Calculated properties

r²SCAN+U gives CrWF6 (R-3) a mn* parallel to the (001) plane of 2.6 m₀ and an electron effective mass me* along the c direction of 2.3 m₀.
r2SCAN gives Rb3TeO3F3 (R3) a mn* parallel to the (001) plane of 0.73 m₀ and an electron effective mass me* along the c direction of 0.70 m₀.